ordered Hf0.25Ti0.75N [C2/m], W replacing Ti (site 2 of 3), substitution level 1/18 by DFT-HSE06 → density of states within about 0.4 eV of the Fermi energy 0.314 states/eV per atom
Ta3V2C5 [C2/m], (100) surface, 13.3 Å film by r2SCAN+SOC → density of states within about 0.2 eV of the Fermi energy 0.339 states/eV per atom
B-Ta2O5 (001) surface, film 8.0 angstroms in thickness by DFT-PBEsol → valence band maximum below the vacuum level 8.4 eV
TiGa6 [P63/mmc], neutral Ga antisite on the Ti site, Ga-rich limit, 28-atom supercell by DFT-HSE06 (remark: doubtful: it includes the strain energy of another functional's geometry) → energy of formation 1.4 eV
AgBC4N4 [P-43m] by DD-RSH-CAM → computed max. energy gap near EF 9.162 eV, computed HOMO-LUMO gap 9.162 eV
Ba2MgBi2 [Cmc21], (100) surface, 9.9 Å film by DFT-PBEsol → valence band maximum below the vacuum level 3.5 eV
MgAg8Sn2 (110) surface [C2/m], film 11.8 angstroms in thickness by vdW-DF2 → density of states within about 0.2 eV of the Fermi energy 0.351 states/eV per atom
TiRuAgAl [I-4m2] by DFT-PBEsol (remark: without LO-TO splitting) → highest-frequency Γ mode without LO–TO splitting 323 1/cm
LaAlWO6 (11-20) surface [P312], film 5.1 angstroms in thickness by r2SCAN+D3(BJ) → electron affinity (EA) 4.3 eV
V4Co4Ni [I4/mmm] by PET-OMat-S (machine-learned potential) → E_form -0.1 eV per atom
Ti8NiIrCo2 [I4/mmm] by PET-OMat-S (machine-learned potential) → G_VRH 63.09 GPa, Hill Young's modulus EH 165.8 GPa, maximum phonon frequency at Γ (simulation cell) 328.1 1/cm, excess enthalpy over a mechanical mixture of P4/mmm Ti4IrCo and P4/mmm Ti4NiCo -7.005 meV per atom, Voigt-Reuss-Hill Poisson ratio ν_VRH 0.314, longitudinal wave velocity of the polycrystalline aggregate 5.733 km s⁻¹
InGa2As3 [Pmm2] by PBE0 → computed max. energy gap near EF 1.491 eV, computed HOMO-LUMO gap 1.491 eV